compound & space group & case & functional & remark & result \\
\hline
MgTl₂SiSe₄ & I-42m & - & PET-MAD-S 1.6 (machine-learned potential) & - & volume 27.0 Å³/atom \\
Ca2LuSbO6 & R-3 & (11-20) surface, 8.6 Å film & r²SCAN & - & electron affinity 3.25 eV \\
Ru₂Co₃ & Immm & - & LDA & - & magnetic moment 0.79 μB/atom \\
BaMg2AgSi & I4mm & (100) surface, 9.1 Å film & PET-OMat-S (machine-learned potential) & - & surface energy 0.69 J/m2 \\
TaMoS₄ & Pmma & ultrathin sheet, 2 layers & r²SCAN+D3(BJ) & - & density of states within about 0.2 eV of the Fermi level 0.409 states/eV per atom \\
MnSbO₄ & P2/c & - & PBEsol & - & mean distance from Mn to its 6 nearest neighbours 1.985 Å \\
In₄GaAlN₃As₃ & Cm & - & r²SCAN & - & density 5.824 g/cm³; mean distance to the nearest neighbour 2.167 Å; lattice constant a 6.534 Å; lattice constant b 11.29 Å; lattice constant c 6.357 Å; β of the conventional cell 90.26 ° \\
Mo₃VSeTe₇ & P3m1 & substitutional Br on the Te site (site 6 of 7), 1 in 21 & LDA & doubtful: the moment doesn't fit the electron count, so bands are partly filled on this k-mesh & computed gap between filled and empty levels 0.000 eV \\
Y₈SnSb₃Te₄ & R-3m & substitutional Lu on the Y site (next to 2 Sb, 1 Sn and 3 Te), 6.25% Lu & HSE06 & - & density of states within about 0.4 eV of the Fermi level 0.283 states/eV per atom \\
SrLaCo (100) & Cmcm & 3.9 Å film & PBEsol & doubtful: a label or description may not fit the structure that was computed & mean distance to the nearest neighbour 2.484 Å; distance between the film's outermost nuclei 5.803 Å; shortest distance between two atoms 2.180 Å \\
MgCdZn₂Te₄ & R3m & - & PET-OMat-S (machine-learned potential) & - & bulk modulus 37 GPa \\
Ca₂MgPt₄Al₃ & P-4m2 & substitutional Pb on the Mg site, 1 in 4 & r²SCAN & - & substitution energy 1.34 eV \\